r2SCAN meta-GGA predicts that a P<sub>i</sub> center in zinc-blende GeSi has a Q<sub>Bader</sub>(P), q = +1 of -0.90 e, a Q<sub>Bader</sub>(P), q = 0 of -0.93 e and a Q<sub>Bader</sub>(P), q = -1 of -1.24 e.
r2SCAN meta-GGA gives a P<sub>O</sub> center in cubic SrTiO<sub>3</sub> (Pm-3m) a Q<sub>Bader</sub>(P), q = +5 of 2.34 e, a Q<sub>Bader</sub>(P), q = +3 of 1.07 e and a Q<sub>Bader</sub>(P), q = -1 of -1.30 e.
r2SCAN meta-GGA predicts that P on Al's site in zinc-blende AlAs (F-43m) has a Q<sub>Bader</sub>(P), q = +2 of -0.09 e, a Q<sub>Bader</sub>(P), q = +1 of -0.02 e, a Q<sub>Bader</sub>(P), q = 0 of 0.03 e and a Q<sub>Bader</sub>(P), q = -1 of -0.19 e.
r2SCAN meta-GGA gives a P<sub>O</sub> center in rhombohedral YOF (R-3m) a Q<sub>Bader</sub>(P), q = +5 of 2.33 e, a Q<sub>Bader</sub>(P), q = +3 of 0.87 e, a Q<sub>Bader</sub>(P), q = +1 of -0.50 e and a Q<sub>Bader</sub>(P), q = -1 of -1.62 e.
r2SCAN meta-GGA gives P on N's site in ScAl7N8 (Cm) (an ordered alloy, on the 2a site with 4 Al neighbours at a mean 1.94 Å) a Q<sub>Bader</sub>(P), q = +6 of 2.03 e and a Q<sub>Bader</sub>(P), q = 0 of -2.35 e.
r2SCAN meta-GGA predicts that P on O's site in alpha-Al2O3 (R-3c) has a Q<sub>Bader</sub>(P), q = +7 of 3.90 e, a Q<sub>Bader</sub>(P), q = +5 of 2.16 e, a Q<sub>Bader</sub>(P), q = +4 of 1.50 e, a Q<sub>Bader</sub>(P), q = +3 of 0.67 e, a Q<sub>Bader</sub>(P), q = +1 of -0.96 e and a Q<sub>Bader</sub>(P), q = 0 of -1.65 e.
r2SCAN+rVV10 gives the reaction P (adatom) + As (top layer) → P (top layer) + As (adatom) (incorporation of an adatom) on clean AlAs (110) (1.36 nm² slab cell) a Bader charge of the P atom (as an adatom) of -0.92 e and a Bader charge of the P atom (in the top layer) of -1.59 e.
r2SCAN meta-GGA gives a P<sub>O</sub> center in ferroelectric orthorhombic HfO<sub>2</sub> (substitutional site 4a, first coordination shell 3 × Hf and 1 × O, average site-to-neighbour distance 2.21 Å) a Q<sub>Bader</sub>(P), q = +7 of 3.79 e, a Q<sub>Bader</sub>(P), q = +3 of 1.04 e, a Q<sub>Bader</sub>(P), q = +1 of -0.28 e, a Q<sub>Bader</sub>(P), q = 0 of -0.96 e and a Q<sub>Bader</sub>(P), q = -1 of -1.38 e.
r2SCAN meta-GGA gives a P<sub>i</sub> center in alpha-Si<sub>3</sub>N<sub>4</sub> a Q<sub>Bader</sub>(P), q = +3 of 1.67 e, a Q<sub>Bader</sub>(P), q = +2 of 1.08 e, a Q<sub>Bader</sub>(P), q = +1 of 0.50 e, a Q<sub>Bader</sub>(P), q = 0 of -0.01 e, a Q<sub>Bader</sub>(P), q = -1 of -0.49 e and a Q<sub>Bader</sub>(P), q = -3 of -1.84 e.
r2SCAN+rVV10 gives P on Al's site in In3AlAs4 (P-43m) (an ordered alloy) a Q<sub>Bader</sub>(P), q = +2 of -0.07 e, a Q<sub>Bader</sub>(P), q = +1 of 0.02 e and a Q<sub>Bader</sub>(P), q = 0 of -0.13 e.
r2SCAN meta-GGA gives a P<sub>C</sub> center in 4H-SiC (P6<sub>3</sub>mc) (2a site, CN = 4 (Si), d<sub>avg</sub> = 1.89 Å) a Q<sub>Bader</sub>(P), q = +1 of -2.18 e.
r2SCAN meta-GGA gives a P<sub>i</sub> center in InAl<sub>7</sub>N<sub>8</sub> (Cm) (chemically ordered alloy) a Q<sub>Bader</sub>(P), q = +3 of 1.94 e, a Q<sub>Bader</sub>(P), q = +1 of 0.21 e, a Q<sub>Bader</sub>(P), q = 0 of -0.22 e and a Q<sub>Bader</sub>(P), q = -1 of -0.81 e.
r2SCAN meta-GGA gives a P<sub>i</sub> center in Al<sub>7</sub>BN<sub>8</sub> (Cm) (chemically ordered alloy) a Q<sub>Bader</sub>(P), q = +3 of 2.21 e, a Q<sub>Bader</sub>(P), q = +1 of 0.55 e, a Q<sub>Bader</sub>(P), q = 0 of -0.22 e, a Q<sub>Bader</sub>(P), q = -1 of -0.65 e and a Q<sub>Bader</sub>(P), q = -3 of -2.16 e.
r2SCAN meta-GGA gives a P<sub>C</sub> center in Si<sub>2</sub>CN<sub>4</sub> (Aea2) (remark: this charge state isn't settled) a Q<sub>Bader</sub>(P), q = -3 of 2.57 e.
r2SCAN meta-GGA gives a P<sub>O</sub> center in wurtzite BeO (P6<sub>3</sub>mc) a Q<sub>Bader</sub>(P), q = +5 of 2.31 e, a Q<sub>Bader</sub>(P), q = +2 of -0.18 e, a Q<sub>Bader</sub>(P), q = +1 of -0.95 e, a Q<sub>Bader</sub>(P), q = 0 of -1.64 e and a Q<sub>Bader</sub>(P), q = -1 of -2.32 e.
r2SCAN meta-GGA gives P on O's site in ZnInGaO4 (R3m) (on the 3a site with 3 Ga neighbours at a mean 1.91 Å) a Q<sub>Bader</sub>(P), q = +5 of 2.66 e, a Q<sub>Bader</sub>(P), q = +3 of 2.65 e, a Q<sub>Bader</sub>(P), q = +1 of 0.12 e and a Q<sub>Bader</sub>(P), q = -1 of -1.06 e.
r2SCAN meta-GGA predicts that a P<sub>F</sub> center in fluorite CaF<sub>2</sub> has a Q<sub>Bader</sub>(P), q = +6 of 4.03 e, a Q<sub>Bader</sub>(P), q = +4 of 2.33 e, a Q<sub>Bader</sub>(P), q = +2 of 0.83 e, a Q<sub>Bader</sub>(P), q = +1 of 0.10 e, a Q<sub>Bader</sub>(P), q = 0 of -0.58 e and a Q<sub>Bader</sub>(P), q = -1 of -1.23 e.
r2SCAN+rVV10 predicts that a P<sub>Sb</sub> center in rhombohedral Sb<sub>2</sub>Te<sub>3</sub> (R-3m) has a Q<sub>Bader</sub>(P), q = 0 of -0.03 e.
r2SCAN+rVV10 predicts that P on Te's site in trigonal Te (P3121) has a Q<sub>Bader</sub>(P), q = -1 of -0.26 e.
r2SCAN meta-GGA predicts that P on C's site in C (Fd-3m) (remark: this charge state isn't settled) has a Q<sub>Bader</sub>(P), q = 0 of 3.15 e.
r2SCAN meta-GGA predicts that a P<sub>Ge</sub> center in rutile GeO<sub>2</sub> has a Q<sub>Bader</sub>(P), q = +1 of 3.74 e.
r2SCAN meta-GGA predicts that interstitial P in HfZrO4 (P-1) (an ordered alloy) has a Q<sub>Bader</sub>(P), q = +5 of 3.77 e, a Q<sub>Bader</sub>(P), q = +3 of 2.44 e, a Q<sub>Bader</sub>(P), q = +1 of 1.00 e, a Q<sub>Bader</sub>(P), q = -1 of -0.20 e and a Q<sub>Bader</sub>(P), q = -3 of -1.26 e.
r2SCAN meta-GGA predicts that a P<sub>i</sub> center in LiNbO3-type LiTaO<sub>3</sub> has a Q<sub>Bader</sub>(P), q = +5 of 3.74 e, a Q<sub>Bader</sub>(P), q = +3 of 2.27 e, a Q<sub>Bader</sub>(P), q = -1 of -0.13 e and a Q<sub>Bader</sub>(P), q = -3 of -1.24 e.